First-principles data

DD-PBE0 predicts that interstitial H in amorphous In-Ga-Zn oxide (In:Ga:Zn = 10:1:1) (Fermi level at the conduction band minimum, against ½H2) (remark: a learned potential made the glass; not checked against measurements) has a site-to-site standard deviation of the defect formation energy (q = -1, hydride only for q = -1) of 0.45 eV.
PBEsol on HSE06 geometries predicts that a substitutional Zn impurity at the Si site in zinc blende SiGe (an ordered alloy, charge 0, spin 1, about C3v symmetry, nucleus: Ge with 1 Zn at 2.37 Å and 3 Si at 2.39 Å, 3.99 Å from the atom with the most spin) (remark: probably depends on the cell's size) has a spin-up minus spin-down electron count in the atom's Voronoi cell of 0.017 electrons.
DD-r²SCAN gives Se on O's site in β-Ga2O3 (C2/m) (on the O site with 4 Ga neighbours at a mean 2.01 Å, net spin 1 μB at charge +5 and 0 μB at charge +4) (remark: it has rearranged away from the named sites; one charge is never the lowest (negative U); an unsure charge correction; such values missed their lab check) a photoluminescence linewidth at 0 K for recombination of a conduction-band electron with the defect in charge state +5 of 0.62 eV.
r²SCAN+rVV10 predicts that the reaction Zn* + F* + CH3COOH(g) → Zn(CH3COO)* + HF(g) at a top Zn atom (originally bonded to 5 F) on ZnF2(110) (1.65 nm² cell) (remark: not checked against measurements) has a ΔE_rxn for the ligand-uptake step of -0.71 eV.
rev-vdW-DF2 gives RhCl₃(ads) → RhCl₂(ads) + Cl(ads) on Rh(111) at a B precoverage of 23.8 nm⁻² (slab cell with a surface area of 1.01 nm²) (remark: the layer has a lower arrangement that the search missed; the saddle has no imaginary mode on a rigid slab; the surface itself rearranges; counts from the reactant's rearranged layer; the saddle is mainly another motion than the bond's breaking) a rhodium-chlorine distance in the activated complex (bond being broken) of 2.82 Å, a transition-state net Bader charge of the adsorbate of -1.69 e and a ZPE(TS) − ZPE(reactant state) of 0.00 eV.
r²SCAN predicts that vacancy-assisted W migration in AlRu (Pm-3m, No. 221) (starting from an W_Ru–V_Ru pair, whose minimum-energy arrangement puts W on the Al sublattice) (remark: not checked against measurements; an upper bound; activation energies built on it missed their lab check) has a migration barrier in all three dimensions of 2.66 eV and a highest saddle-point energy for solute jumps, relative to the most stable solute–vacancy pair of 2.46 eV.
HSE06 ΔSCF on r²SCAN+rVV10 geometries gives a C atom (bonded to 3 H and C; one of 6 alike) of intact adsorbed Mo(NtBu)2(NMe2)2 on hydroxylated monoclinic HfO₂(-111) surface (2.3 terminal OH/nm², 2.3 bridging OH/nm²) (adsorbate coverage of 0.57 per nm²) (remark: not checked against measurements) a core-level C 1s binding-energy shift (relative to C bonded to 3 H and C in gaseous Mo(NtBu)2(NMe2)2) of -0.09 eV.
r²SCAN molecular dynamics predicts that the Si primary knock-on atom (PKA) in Si₂N₂O (sinoite structure (c < b < a), 3 N and 1 O neighbours, 200-atom cell, 0 K, knock-on about 3° from the line of one bond, heading away from that neighbour, 68° from a bonded-neighbour direction, polar angle 81° from c, line of flight 1.6 Å from the N atom 0.7 Å ahead, one 42.8 eV recoil event) has a time of maximum E_pot of 89.3 fs, a distance between the recoiling atom and its original site at the time of maximum PE of 5.91 Å, a minimum N–N distance reached in the cell of 2.45 Å, a closest approach between any nitrogen atom and any oxygen atom in the cell of 2.23 Å, a closest approach between any nitrogen atom and any silicon atom in the cell of 1.50 Å and a minimum O–O distance reached in the cell of 2.64 Å.
transition-state theory on r²SCAN+rVV10 predicts that the reaction W-O + H2O → W-OH + H-O of one molecule with one W-O bond in WO₃ (amorphous) (at one W–O–W linkage of 122°, 1.84 Å breaking bond selected for a low-energy final state, target W bonded to 4 O, leaving O to 2 W) (remark: not checked against measurements; a learned potential made the glass; other bonds change too; its cells are open ones, with large voids; the search is unsure in glasses with a metal; no tunnelling or back reaction) has a common logarithm of the rate constant in s⁻¹ at T = 400 °C, given a molecule neighboring the bond of 9.2, a log10 per-bond rate (s⁻¹, equilibrated with 1 bar of gas, 400 °C) of 5.5, a common logarithm of the rate constant in s⁻¹ at T = 900 °C, given a molecule neighboring the bond of 10.6 and a log10 per-bond rate (s⁻¹, equilibrated with 1 bar of gas, 900 °C) of 5.5.
PBEsol on HSE06 geometries predicts that a substitutional Ga impurity at the Hf site neighboring a substitutional W impurity at the Hf site in ZrHfO₄ (Pc, No. 7) (polar orthorhombic phase, Hf and Zr in alternate (001) planes, charge 0, spin 1/2, about C1 symmetry, nucleus: Ga with 6 O at 1.93 to 2.25 Å, part of the defect, 3.71 Å from the atom with the most spin) has an e²qQ/h for ⁶⁹Ga of 9.17 MHz and a spin-up minus spin-down electron count in the atom's Voronoi cell of 0.000 electrons.
harmonic transition-state theory on rev-vdW-DF2 gives the reaction Ni(Me-amd)2* → Ni(Me-amd)* + Me-amd* on Ni/Si-terminated NiSi(111) precovered with 5.2 Cl per nm² (1.54 nm² cell, Me-amd: N,N'-dimethylacetamidinate) (remark: this method missed its lab check on clean surfaces' barriers; the saddle has no imaginary mode on a rigid slab; the surface itself rearranges; the layer rearranges into a higher form than its reference, and a lower one may exist; the search may have missed a lower arrangement of the layer; may be too fast, as any rise to the separated fragments isn't counted) a log10 of the unblocked reaction probability per gas-surface encounter at 300 °C (no blocking by the layer) of 0.0.
r²SCAN with HSE06 band edges gives the Au interstitial in Aurivillius-phase Ta₂Bi₂SrO₉ (Cmc2₁, No. 36) (remark: a further charge may be stable; a lower state may be missing) a most positive stable charge of 5 e and a lowest thermodynamically stable charge state of -1 e.
HSE predicts that C on Si's site next to a vacancy of O in alpha-quartz SiO2 (P3221) (net spin 1 μB at charge +1 and 0 μB at charge 0, in a metastable form at charge +1) (remark: one charge is never the lowest (negative U)) has a transition level ε(+/0) measured from the VBM of 3.20 eV and a donor ionization energy (+/0) of 4.63 eV.
ωB97M-V/C-PCM//B3LYP-D4 gives the gallium silicate model compound Si(OH)₃-OGa(OH)₂(H₂O) undergoing Si–O rupture through acidic hydrolysis with H₃O⁺ in aqueous medium (microsolvated by 3 extra waters, 1 mol/L etchant, associative route) (remark: this method missed its lab check; includes the metal's uptake of water; the metal may hold too few waters; forms with a further bridge, which can be much lower, were left out) a ΔG(IM2) relative to isolated reactants (adduct, T = 25 °C) of 16.1 kJ mol⁻¹, a Gibbs free energy of TS3 (Si-O bond cleavage) relative to the separated reactants at 25 °C of 29.7 kJ mol⁻¹ and a Gibbs energy ΔG of the post-reactive complex relative to the reactants at infinite separation (25 °C) of 1.3 kJ mol⁻¹.
r²SCAN on r²SCAN+rVV10 geometries predicts that the reaction Mg-O + NH3 → Mg-NH2 + H-O of one molecule with one Mg-O bond in CaMgSi₂O₆ (amorphous) (at one 2.1 Å bond picked for a low transition state, with the attacked Mg bonded to 5 O, and the leaving O to 1 Si, 2 Mg and 1 Ca at angles of 94°, 96° and 163° to the bond) (remark: barely checked against measurements; a learned potential made the glass; other bonds change too; probably about 0.2 eV too low, to judge by coupled cluster on molecules; the search is unsure in glasses with a metal) has a saddle-point energy (isolated molecule + pristine glass taken as zero) of 1.09 eV and a barrier height from the molecule's lowest-energy configuration adjacent to the bond of 1.30 eV.
r²SCAN+rVV10 predicts that Mg-Mo co-doped m-HfO₂ (P21/c), 3.12 cat% Mg and 3.12 cat% Mo (σ = 0, single SQS configuration, Hf₃₀MgMoO₆₄) (remark: not checked against measurements) has a shortest pseudocubic lattice parameter of 5.082 Å, an intermediate pseudocubic lattice parameter of 5.172 Å and a longest pseudocubic lattice constant of 5.253 Å.